Calculated properties

hydroxyl-terminated monoclinic HfO₂(-111) with 2.3 terminal and 2.3 bridged OH per nm², band of the antisymmetric Ru-C stretch of CH bonded to two C and Ru (one mode per cell) at the reacting site after the step O-H* + RuCp2 → O-Ru(C5H5)* + CpH, 1.3 nm² cell; rev-vdW-DF2 (remark: such values missed their lab check in r2SCAN+rVV10; the product may have lower forms; less sure, as it couples to atoms that were held); harmonic wavenumber: 396 cm-1